Computed values

V3Ti [P4/nmm], (100) surface plane, film thickness 7.5 Å by r²SCAN+rVV10 => density of states within about 0.2 eV of the Fermi energy 1.157 states/eV per atom